DFT results

monoclinic HfO2 in P21/c, interstitial C, charge +1, spin 1/2, about C1 symmetry, nucleus: Hf with 7 O at 2.07 to 2.22 Å and 1 C at 2.39 Å, 2.39 Å from the atom with the most spin by hybrid DFT (HSE06) (remark: the isotropic part lacks core polarization) → isotropic ¹⁷⁷Hf hyperfine coupling a -21.4 MHz, axial ¹⁷⁷Hf hyperfine coupling b (A∥ = a + 2b) 3.79 MHz